Computed values

polar orthorhombic (Pca21) HfO$_2$ with Lu on 3.12% of the cation sites and Nb on 3.12% of the cation sites, fully relaxed Hf$_{30}$LuNbO$_{64}$ supercell, one special quasi-random structure by DFT-PBEsol (remark: not checked against measurements) -> average high-frequency dielectric constant ε$_∞$ 5.19
tetragonal (P42/nmc) ZrO2 with Si on 6.25% of the cation sites, clamped to the polar phase's (111) plane at +3% biaxial strain, in its own lowest orientation, one quasi-random Zr30Si2O64 cell by DFT-PBEsol (remark: not checked against measurements; the tetragonal cell is distorted, and is tetragonal only on average) -> average high-frequency dielectric constant ε$_∞$ 5.34
tetragonal P42/nmc ZrO$_2$ co-doped with La on 6.25% of cation sites and H on 3.12% of anion sites, fully relaxed Zr$_{30}$La$_2$O$_{62}$H$_2$ supercell, one special quasi-random structure by DFT-PBEsol (remark: not checked against measurements) -> average high-frequency dielectric constant ε$_∞$ 5.58
monoclinic (P21/c) HfO2 with Y on 18.8% of the cation sites and compensating vacancies on 4.69% of the O sites, stress-free, one quasi-random Hf26Y6O61 cell by DFT-PBEsol (remark: not checked against measurements) -> average high-frequency dielectric constant ε$_∞$ 4.73
tetragonal (P42/nmc) Hf0.5Zr0.5O2 with Al on 12.5% of the cation sites and compensating vacancies on 3.12% of the O sites, stress-free, one quasi-random Hf14Zr14Al4O62 cell by DFT (LDA) (remark: not checked against measurements; the tetragonal cell is distorted, and is tetragonal only on average) -> average high-frequency dielectric constant ε$_∞$ 5.10
HfO$_2$ in the tetragonal P42/nmc phase with 3.12% cerium substitution on the cation sublattice, fully relaxed Hf$_{31}$CeO$_{64}$ supercell, one special quasi-random structure by DFT-PBEsol (remark: not checked against measurements) -> average high-frequency dielectric constant ε$_∞$ 5.28
cobalt-doped ZrO$_2$ in the polar Pca2_1 phase, Co on 6.25% of cation sites with compensating V_O on 3.12% of O sites, fully relaxed Zr$_{30}$Co$_2$O$_{62}$ supercell, one special quasi-random structure by r2SCAN+rVV10 (remark: not checked against measurements) -> average high-frequency dielectric constant ε$_∞$ 5.01
yttrium and fluorine co-doped monoclinic HfO$_2$ (P21/c) with cation-site and anion-site dopant fractions of 6.25% and 3.12% respectively, fully relaxed Hf$_{30}$Y$_2$O$_{62}$F$_2$ supercell, one special quasi-random structure by DFT-PBEsol (remark: not checked against measurements) -> average high-frequency dielectric constant ε$_∞$ 4.84
polar orthorhombic (Pca21) ZrO2 with Gd on 3.12% of the cation sites, Ga on 3.12% of the cation sites and compensating vacancies on 1.56% of the O sites, stress-free, one quasi-random Zr30GdGaO63 cell by DFT-r2SCAN (remark: not checked against measurements) -> average high-frequency dielectric constant ε$_∞$ 4.97
tetragonal-phase ZrO$_2$ with space group P42/nmc, lattice-matched to the polar phase's (101) plane under -3% biaxial strain, in its own preferred orientation by energy by DFT-PBEsol (remark: not checked against measurements) -> average high-frequency dielectric constant ε$_∞$ 5.57
monoclinic (P21/c) ZrO2 with Yb on 18.8% of the cation sites and compensating vacancies on 4.69% of the O sites, stress-free, one quasi-random Zr26Yb6O61 cell by DFT-PBEsol (remark: not checked against measurements; the monoclinic phase is strongly distorted) -> average high-frequency dielectric constant ε$_∞$ 5.03
tetragonal (P42/nmc) Hf0.5Zr0.5O2 with Ca on 3.12% of the cation sites and compensating vacancies on 1.56% of the O sites, clamped to the polar phase's (001) plane at -3% biaxial strain, in its own lowest orientation, one quasi-random Zr16Hf15CaO63 cell by DFT (LDA) (remark: not checked against measurements) -> average high-frequency dielectric constant ε$_∞$ 5.35
ZrO$_2$ in the tetragonal P42/nmc phase with 12.5% yttrium and 12.5% niobium substitution on the cation sublattice, fully relaxed Zr$_{24}$Y$_4$Nb$_4$O$_{64}$ supercell, one special quasi-random structure by DFT-r2SCAN (remark: not checked against measurements) -> average high-frequency dielectric constant ε$_∞$ 5.04
P42/nmc tetragonal Hf$_{0.5}$Zr$_{0.5}$O$_2$, La on 18.8% of cation sites, compensating O vacancies on 4.69% of O sites, fully relaxed Hf$_{13}$Zr$_{13}$La$_6$O$_{61}$ supercell, one special quasi-random structure by r2SCAN+rVV10 (remark: not checked against measurements; the tetragonal cell is distorted, and is tetragonal only on average; nearer to cubic than to tetragonal) -> average high-frequency dielectric constant ε$_∞$ 4.80
Hf$_{0.5}$Zr$_{0.5}$O$_2$ in the tetragonal P42/nmc phase with 6.25% germanium substitution on the cation sublattice, -2% biaxial strain relative to the polar phase's (111) plane, lowest-energy orientation for this phase, one Hf$_{15}$Zr$_{15}$Ge$_2$O$_{64}$ SQS cell by DFT-r2SCAN (remark: not checked against measurements; the tetragonal cell is distorted, and is tetragonal only on average) -> average high-frequency dielectric constant ε$_∞$ 4.81
tetragonal (P42/nmc) ZrO2 with Ga on 6.25% of the cation sites and F on 3.12% of the anion sites, stress-free, one quasi-random Zr30Ga2O62F2 cell by DFT-HSE06 (remark: not checked against measurements; the tetragonal cell is distorted, and is tetragonal only on average) -> average high-frequency dielectric constant ε$_∞$ 4.54